Calculated properties

crystal, symmetry, method, volume [Å³/atom]
Y2Ta2GeSi, #99, SCAN, 20.6
AgCuCl6, #149, SevenNet-l3i5 (machine-learned potential), 22.3